Computed values

With LDA, we obtain for Hf2NbTiO8 (Pmm2, #25) a mass per unit volume of 8.537 g/cm^3, an average nearest-neighbor distance of 2.001 Å, an a-axis length of 3.484 Å, a unit-cell parameter b of 6.966 Å, a length of lattice vector c of 5.016 Å and a ⟨dNN⟩ (Nb site, 8-fold coordination) of 2.129 Å.
With r²SCAN, we obtain for In2AlPAs2 (Imm2) a d_max from As to its first coordination shell of 2.639 Å.
Experimentally, unstrained Ta2O5 (phase not stated) has a band gap of 4.0 eV. Calculations on Ta2O5 (Cmmm, #65) (+1.5% biaxial strain in the (001) plane) with r2SCAN0 yield a calculated bandgap energy of 4.62 eV.
With vdW-DF-cx, we obtain for Sn2PbP2 (P-4m2) (remark: doubtful) a DOS near EF (about ±0.2 eV) of 0.485 states/eV per atom.